DFT results

crystal & symmetry & functional & remark & highest optical phonon frequency at Γ [cm⁻¹] \\
\hline
Ag$_2$O$_8$PdS$_2$ & P$\bar{1}$, No. 2 & r2SCAN meta-GGA & without LO-TO splitting & 1191 \\